Computed values

With RPBE//r2SCAN+rVV10, we obtain for the reaction O-Al(OiPr)2* + H2O → O-Al(OH)(OiPr)* + iPrOH (co-reactant's ligand exchange; following O-H* + Al(OiPr)3 → O-Al(OiPr)2* + iPrOH; the grafted Al is bonded to one O and one OH of the surface) on α-cristobalite SiO2(101) at a hydroxyl coverage of 4.9 nm⁻² (one OH per silanol Si) (A_cell = 1.63 nm²) (remark: r2SCAN+rVV10 missed its lab check on barriers) a ΔE‡ relative to the adsorbed reactants of 0.23 eV, a TS energy relative to isolated reactants of -0.37 eV and a back-reaction barrier from the surface-bound products of 0.17 eV.